Calculations on an O atom (neighbours Ga at 1.80 Å (which has 3 O), Ga at 1.84 Å (4 O), Zn at 2.00 Å (4 O); 2.81 Å from the defect) at an O vacancy (charge +1; the missing O was bonded to 2 Ga and 1 Zn; nearest metals Ga at 1.7 Å, Ga at 1.7 Å, Zn at 2.1 Å, Zn at 3.6 Å and Zn at 3.8 Å) in amorphous gallium zinc oxide with an atomic Ga:Zn ratio of 2:1 with HSE06 on r²SCAN geometries (remark: not checked against measurements; a learned potential made the glass; this form is never the stable one in HSE06) yield an isotropic hyperfine interaction constant of the ¹⁷O nucleus of -33.8 MHz, an oxygen-17 principal hyperfine parameter A of smallest magnitude of -24.3 MHz, a ¹⁷O hyperfine principal value (intermediate in magnitude) of -24.9 MHz and a ¹⁷O HFC tensor principal value of greatest magnitude of -52.3 MHz. With r2SCAN meta-GGA, we obtain for an O atom (neighbours Ga at 1.85 Å (which has 3 O), In at 2.23 Å (5 O), In at 2.27 Å (6 O); 3.12 Å from the defect) at an O vacancy with one H 2.6 Å away (charge 0; as H on metal; the missing O was bonded to 2 In and 1 Ga; the metals nearest to the vacant site are Ga at 1.9 Å, In at 2.3 Å, In at 2.3 Å, Ga at 3.0 Å and In at 3.4 Å) in amorphous indium gallium oxide with an atomic In:Ga ratio of 3:1 (remark: not checked against measurements; a learned potential made the glass; this form is never the stable one in HSE06) an isotropic hyperfine interaction constant of the ¹⁷O nucleus of -46.9 MHz, an oxygen-17 principal hyperfine parameter A of smallest magnitude of -32.4 MHz, a ¹⁷O hyperfine principal value (intermediate in magnitude) of -32.8 MHz and a ¹⁷O HFC tensor principal value of greatest magnitude of -75.7 MHz. Calculations on an O atom (neighbours Ga at 1.89 Å (which has 3 O), Zn at 2.01 Å (4 O), Zn at 2.03 Å (4 O), Zn at 2.03 Å (4 O); 3.18 Å from the defect) at an O vacancy holding one H (charge 0; as H on metal; the missing O was bonded to 2 Ga and 1 Zn; nearest metals Ga at 1.8 Å, Ga at 1.8 Å, Zn at 1.9 Å, Zn at 3.3 Å and Zn at 3.4 Å) in amorphous gallium zinc oxide with an atomic Ga:Zn ratio of 1:5 with r2SCAN meta-GGA (remark: not checked against measurements; a learned potential made the glass; it may ionize in a larger cell; this form is never the stable one in HSE06) yield an isotropic hyperfine interaction constant of the ¹⁷O nucleus of -48.3 MHz, an oxygen-17 principal hyperfine parameter A of smallest magnitude of -37.6 MHz, a ¹⁷O hyperfine principal value (intermediate in magnitude) of -38.1 MHz and a ¹⁷O HFC tensor principal value of greatest magnitude of -69.3 MHz. Calculations on an O atom (neighbours Zn at 1.93 Å (which has 3 O), Zn at 1.93 Å (4 O), Zn at 1.99 Å (4 O), Zn at 2.17 Å (4 O); 3.57 Å from the defect) at an O vacancy holding one H (charge 0; as H on metal; the missing O was bonded to 1 In and 2 Zn; nearest metals Zn at 1.6 Å, In at 2.1 Å, Zn at 2.3 Å, In at 2.9 Å and Zn at 3.4 Å) in amorphous indium zinc oxide with an atomic In:Zn ratio of 1:1 with LAK on r²SCAN geometries (remark: not checked against measurements; a learned potential made the glass; this form is never the stable one in HSE06) yield an isotropic hyperfine interaction constant of the ¹⁷O nucleus of -41.8 MHz, an oxygen-17 principal hyperfine parameter A of smallest magnitude of -28.1 MHz, a ¹⁷O hyperfine principal value (intermediate in magnitude) of -28.5 MHz and a ¹⁷O HFC tensor principal value of greatest magnitude of -68.8 MHz. With r2SCAN meta-GGA, we obtain for an O atom (neighbours Ga at 1.85 Å (which has 4 O), Ga at 1.85 Å (4 O), Ga at 1.92 Å (3 O); 3.68 Å from the defect) at an O vacancy holding one H (charge 0; as H on metal; the missing O was bonded to 3 Ga; nearest metals Ga at 1.8 Å, Ga at 2.3 Å, Ga at 2.8 Å, Ga at 3.1 Å and Ga at 3.6 Å) in amorphous Ga$_{2}$O$_{3}$ (remark: not checked against measurements; a learned potential made the glass; this form is never the stable one in HSE06) an isotropic hyperfine interaction constant of the ¹⁷O nucleus of -174 MHz, an oxygen-17 principal hyperfine parameter A of smallest magnitude of -164 MHz, a ¹⁷O hyperfine principal value (intermediate in magnitude) of -164 MHz and a ¹⁷O HFC tensor principal value of greatest magnitude of -195 MHz. With HSE06 on r²SCAN geometries, we obtain for an O atom (neighbours In at 2.21 Å (which has 4 O), Zn at 2.22 Å (5 O), In at 2.33 Å (6 O), In at 2.33 Å (5 O); 2.26 Å from the defect) at an O vacancy with one H 3.1 Å away (charge 0; as H on metal; the missing O was bonded to 3 In and 1 Zn; the metals nearest to the vacant site are In at 1.8 Å, In at 2.2 Å, In at 2.2 Å, In at 3.4 Å and In at 3.5 Å) in amorphous indium zinc oxide with an atomic In:Zn ratio of 2:1 (remark: not checked against measurements; a learned potential made the glass; the structure isn't a minimum in HSE06; this form is never the stable one in HSE06) an isotropic hyperfine interaction constant of the ¹⁷O nucleus of -55.3 MHz, an oxygen-17 principal hyperfine parameter A of smallest magnitude of -41.5 MHz, a ¹⁷O hyperfine principal value (intermediate in magnitude) of -42.3 MHz and a ¹⁷O HFC tensor principal value of greatest magnitude of -82.1 MHz. Calculations on an O atom (neighbours In at 2.16 Å (which has 6 O), In at 2.20 Å (4 O), In at 2.30 Å (6 O), In at 2.32 Å (6 O); 3.62 Å from the defect) at an O vacancy holding one H (charge 0; as H on metal; the missing O was bonded to 3 In and 1 Zn; nearest metals In at 2.0 Å, In at 2.1 Å, In at 2.4 Å, Zn at 2.5 Å and Zn at 3.5 Å) in a-In–Ga–Zn–O with cation ratio In:Ga:Zn = 2:1:1 with r2SCAN meta-GGA (remark: not checked against measurements; a learned potential made the glass; it may ionize in a larger cell; this form is never the stable one in HSE06) yield an isotropic hyperfine interaction constant of the ¹⁷O nucleus of -71.3 MHz, an oxygen-17 principal hyperfine parameter A of smallest magnitude of -61.4 MHz, a ¹⁷O hyperfine principal value (intermediate in magnitude) of -62.0 MHz and a ¹⁷O HFC tensor principal value of greatest magnitude of -90.6 MHz. Calculations on an O atom (neighbours Ga at 1.87 Å (which has 5 O), Zn at 1.93 Å (4 O), Zn at 2.10 Å (4 O); 2.51 Å from the defect) at an O vacancy holding two H (charge +1; as two H on metals; the missing O was bonded to 2 Ga and 1 Zn; nearest metals Ga at 1.8 Å, Ga at 2.2 Å, Zn at 2.3 Å, Ga at 2.9 Å and Ga at 3.2 Å) in amorphous gallium zinc oxide with an atomic Ga:Zn ratio of 5:1 with HSE06 on r²SCAN geometries (remark: a learned potential made the glass; the structure isn't a minimum in HSE06; this form is never the stable one in HSE06) yield an isotropic hyperfine interaction constant of the ¹⁷O nucleus of -11.9 MHz, an oxygen-17 principal hyperfine parameter A of smallest magnitude of -0.4 MHz, a ¹⁷O hyperfine principal value (intermediate in magnitude) of -0.7 MHz and a ¹⁷O HFC tensor principal value of greatest magnitude of -34.5 MHz.